DFT results

- monoclinic HfO2 [P21/c], W on Hf's site next to a vacancy of Hf, net spin 2 μB at charge +2 and 1 μB at charge +1: DD-r2SCAN (remark: the same atoms are lower as another defect; the pair isn't bound at some charges; from an extrapolated curve; such barriers missed their lab check, and real ones can be far lower) classical capture barrier from the configuration-coordinate curves (electron capture at charge +2) 1.87 eV